Calculated properties

Q: What does hybrid DFT (HSE06) give for Rh substituting for Cu (site 2 of 2) in Cu2ZnGeTe4 (I-4) (1 in 8) (remark: doubtful: it includes the strain energy of another functional's geometry)?
A: The energy of substitution is 1.12 eV.

Task: estimate the vdW-DF-cx result for Sb substituting for Po in Pb2Bi2S3Po2 (P-3m1) (1 in 8) (remark: doubtful: it includes the strain energy of another functional's geometry).
Answer: energy of substitution 0.89 eV

Q: What does DFT (PBEsol) give for a Mo dopant on a Cd site in cinnabar-type cadmium(II) telluride (No. 152) (site fraction 1/12)?
A: The energy of substitution is 2.46 eV.

Task: estimate the hybrid DFT (HSE06) result for a Se dopant on a S site (next to 5 Pb and 1 Sn) in monoclinic Pb3Sn2S3Te2 (No. 8) (site fraction 1/9) (remark: doubtful: it includes the strain energy of another functional's geometry).
Answer: energy of substitution -0.11 eV

Task: estimate the SevenNet-l3i5 (machine-learned potential) result for Mo substituting for Nb (site 1 of 2) in Hf2Nb3C5 (C2/m) (1 in 9).
Answer: energy of substitution 1.13 eV

Task: estimate the DFT (PBEsol) result for a Rh dopant on a Ge site in kesterite-type CZGeS (site fraction 1/4).
Answer: energy of substitution 1.24 eV

Task: estimate the N12 result for Sb substituting for Si (site 3 of 10) in Si5C (Cm) (1 in 30).
Answer: energy of substitution 1.59 eV

Q: What does DFT (PBEsol) give for a Sc dopant on a Pt site in A15 Nb3Pt (site fraction 1/8)?
A: The energy of substitution is 2.12 eV.

Q: What does PET-MAD-S 1.6 (machine-learned potential) give for a Sn dopant on an Al site in rhombohedral Al6Ge5 (No. 167) (site fraction 1/24)?
A: The energy of substitution is 0.61 eV.

Q: What does BEEF-vdW give for a Sn dopant on a Se site (site 1 of 4) in 4H(a)-tantalum(IV) selenide (site fraction 1/32) (remark: doubtful: the cells may differ in a second way, such as a distortion that only some of them made, so their differences needn't come from the stated change)?
A: The energy of substitution is 2.08 eV.

Q: What does r2SCAN+SOC give for a Ta dopant on an Y site (12-fold site) in monoclinic Y4RuIr (No. 15) (site fraction 1/16) (remark: doubtful: it includes the strain energy of another functional's geometry)?
A: The energy of substitution is 1.16 eV.

Q: What does DFT-LDA give for a Sb dopant on a Si site in tetragonal YAu2Si2 (No. 139) (site fraction 1/10) (remark: doubtful: it includes the strain energy of another functional's geometry)?
A: The energy of substitution is 1.06 eV.

Q: What does DFT (PBEsol) give for a Te dopant on a Bi site in rhombohedral Ba2BiTaO6 (No. 148) (site fraction 1/4)?
A: The energy of substitution is 2.13 eV.

Q: What does hybrid DFT (HSE06) give for a Bi dopant on a P site (6-fold site) in α-tungsten diphosphide (site fraction 1/24)?
A: The energy of substitution is 3.41 eV.

Q: What does DFT (r2SCAN) give for a Zn dopant on a Ga site (site 2 of 2) in tetragonal VFe4Ga3 (No. 139) (site fraction 1/15) (remark: doubtful: it includes the strain energy of another functional's geometry)?
A: The energy of substitution is 0.21 eV.

Task: estimate the PET-OMat-S (machine-learned potential) result for a Co dopant on an Ir site in cubic Ca4Ir (No. 221) (site fraction 1/8).
Answer: energy of substitution 1.55 eV

Q: What does rev-vdW-DF2 give for a Cd dopant on an Al site (12-fold site) in tetragonal CaRhAl5 (No. 123) (site fraction 1/20) (remark: doubtful: it includes the strain energy of another functional's geometry)?
A: The energy of substitution is 0.29 eV.

Q: What does r2SCAN+rVV10 give for a Mn dopant on an Al site in CaF2-type platinum dialuminide (site fraction 1/16) (remark: doubtful: it includes the strain energy of another functional's geometry)?
A: The energy of substitution is 0.92 eV.

Task: estimate the PET-OMAD-S (machine-learned potential) result for Cd substituting for Ca in CaCu3 (R-3m) (1 in 8).
Answer: energy of substitution 1.12 eV

Q: What does MACE-MPA-0 (machine-learned potential) give for Al substituting for Ge (site 5 of 5) in Ge5Si (P-1) (1 in 20)?
A: The energy of substitution is 0.26 eV.

Q: What does DFT (r2SCAN) give for a Zr dopant on a Ti site in cubic TiNb3 (No. 225) (site fraction 1/8)?
A: The energy of substitution is 0.20 eV.

Task: estimate the DFT-LDA result for Ag substituting for Cu in CuAl6 (I4/mmm) (1 in 5) (remark: doubtful: it includes the strain energy of another functional's geometry).
Answer: energy of substitution 0.42 eV

Q: What does DFT (PBEsol) give for a Zn dopant on an In site (site 2 of 3) in orthorhombic Hf6In5Sb (No. 65) (site fraction 1/15)?
A: The energy of substitution is 0.26 eV.

Q: What does r2SCAN+rVV10 give for As substituting for Bi in Bi2Pt2O7 (Fd-3m) (1 in 8)?
A: The energy of substitution is 0.73 eV.

Task: estimate the PET-OMat-S (machine-learned potential) result for a Sb dopant on a Fe site in cubic Co2FeAl (No. 225) (site fraction 1/8).
Answer: energy of substitution 1.14 eV

Q: What does DFT (r2SCAN) give for Ni substituting for Pd (site 3 of 3) in Pt3Pd5 (R-3m) (1 in 20) (remark: doubtful: the cells may be in different spin or electronic states, so their differences needn't come from the stated change)?
A: The energy of substitution is -0.35 eV.

Q: What does hybrid DFT (HSE06) give for a Pt dopant on a Rh site (site 2 of 2) in orthorhombic NbRh (No. 51) (site fraction 1/12) (remark: doubtful: it includes the strain energy of another functional's geometry)?
A: The energy of substitution is -0.56 eV.

Task: estimate the WC result for a Zn dopant on a Si site in B20 ruthenium monosilicide (site fraction 1/16) (remark: doubtful: it includes the strain energy of another functional's geometry).
Answer: energy of substitution 1.45 eV

Q: What does DFT (PBEsol) give for a Ti dopant on a vanadium site in cubic V3Ni (No. 223) (site fraction 1/24)?
A: The energy of substitution is -0.14 eV.

Q: What does DFT (PBEsol) give for Sb substituting for Cd in CdSiP2 (I-42d) (1 in 8) (remark: doubtful)?
A: The energy of substitution is 2.39 eV.

Q: What does r2SCAN+SOC give for a Pb dopant on an In site in tetragonal La2Ir4InGa3 (No. 115) (site fraction 1/4) (remark: doubtful: it includes the strain energy of another functional's geometry)?
A: The energy of substitution is 0.79 eV.

Task: estimate the r2SCAN+rVV10 result for a Se dopant on a Sb site (site 2 of 2) in monoclinic GaAlPSb (No. 6) (site fraction 1/8).
Answer: energy of substitution -0.08 eV